Computed values

formula & symmetry & system & functional & remark & result \\
\hline
GeSb2Te4 & R3m & 2D sheet, 1L nanosheet & r2SCAN meta-GGA & doubtful & ionization energy 5.24 eV \\
TaScSrBaO6 & F-43m & - & DFT-LDA & - & formation energy -3.73 eV per atom \\
Al2InP3 & Imm2 & V_P⁰ center (next to 2 Al and 2 In), 30-site supercell, all Δμ = 0 relative to the elemental phases & revPBE & doubtful: it includes the strain energy of another functional's geometry & formation energy 2.79 eV \\
CuAu-type BiLi & - & Pb_Bi center, on 1 of 16 sublattice sites & r2SCAN meta-GGA & doubtful: the k-mesh, or the interpolation on it, may be too coarse & lattice constant a 3.356 Å; lattice constant c 4.186 Å \\
Al6NbTa & P4/mmm & Zr_Nb center, on 1 of 4 sublattice sites & DFT (PBEsol) & - & density of states within about 0.4 eV of the Fermi level 0.196 states/eV per atom \\
InAl3PAs3 & Pm & - & DFT (PBEsol) & - & volume 23.4 Å³ per atom \\
Ta2NbVSe16 & I422 & - & r2SCAN meta-GGA & doubtful: it includes the strain energy of another functional's geometry & formation energy -0.53 eV per atom \\
SnSi3 & C2/m & (100) surface, 13.2 Å film, hydrogen-capped & r2SCAN meta-GGA & - & electron affinity 3.70 eV \\